monoclinic AlWO4 in C2/m, no. 12, -2% biaxial strain in the (001) plane
functional: PBEsol
calculated smallest direct gap: 1.050 eV

Tl2PbI4 in C2/m
functional: HSE06
calculated smallest direct gap: 2.673 eV

trigonal Sn2HfSSe5 in P3m1, no. 156
functional: HSEsol
calculated smallest direct gap: 1.648 eV

PbFI in P4/nmm
functional: LDA
calculated smallest direct gap: 2.129 eV

rhombohedral ScBiSbInO6 in R3, no. 146, at 6 GPa
functional: LDA
calculated smallest direct gap: 2.832 eV

orthorhombic ordered Ge0.25Sn0.75O2 in Pmmm, no. 47
functional: r2SCANh
calculated smallest direct gap: 2.450 eV

LiCd2GaTe4 in I-42m
functional: r2SCAN
calculated smallest direct gap: 1.727 eV

rhombohedral Ga2Tl2SSe3 in R3m, no. 160
functional: optB86b-vdW
remark: doubtful: the gap is so narrow that the bands may be crossed or inverted
calculated smallest direct gap: 0.181 eV

trigonal ordered Ga0.875Al0.125S in P3m1, no. 156, -1% uniaxial strain along [11-20]
functional: r2SCAN+rVV10
calculated smallest direct gap: 2.316 eV

rhombohedral ordered SrSe0.5Te0.5 in R3m, no. 160
functional: DD-PBE0
calculated smallest direct gap: 4.047 eV

trigonal Pb2P2Te5 in P-3m1, no. 164
functional: sX-LDA
calculated smallest direct gap: 0.438 eV

monoclinic Sr3Ba3S2Se4 in C2, no. 5
functional: HSE12
calculated smallest direct gap: 3.586 eV

LiNbO3-type magnesium titanate
functional: DD-r2SCANH
calculated smallest direct gap: 6.041 eV
measured: MgTiO3 (R-3): band gap = 3.7 eV (298 K)

trigonal PtSnZrS6 in P3m1, no. 156
functional: DD-RSH-CAM
calculated smallest direct gap: 2.050 eV

trigonal Al2GaIn3N6 in P3m1, no. 156, -2.4% biaxial strain in the (0001) plane
functional: DD-r2SCANH
calculated smallest direct gap: 1.817 eV

TlNbOBr4 in C2, +1.8% shear strain between [010] and [100]
functional: LDA
calculated smallest direct gap: 1.312 eV

tetragonal InK3Br4 in I4/mmm, no. 139
functional: r2SCAN
calculated smallest direct gap: 2.737 eV

trigonal Ga3P2As in P3m1, no. 156, -0.75% biaxial strain in the (0001) plane
functional: MS2
calculated smallest direct gap: 1.676 eV